DFT results

* As dangling bond (backed by one As, one Ga and one In) with added Cl near the interface of Al2O3 on As-terminated In0.5Ga0.5As(001), 0.9 Å deep in In0.5Ga0.5As, interface 1, top As-terminated In0.5Ga0.5As(001)/Al2O3 interface: TASK (remark: one site in one model; shallow levels aren't counted; a lower structure may be missing; the passivant doesn't stay bonded at the defect; the defect moves or rebonds away from this site) thermodynamically stable charge state for EF at the In0.5Ga0.5As valence band maximum -1 e, thermodynamically stable charge state at EF = E_CBM in In0.5Ga0.5As -2 e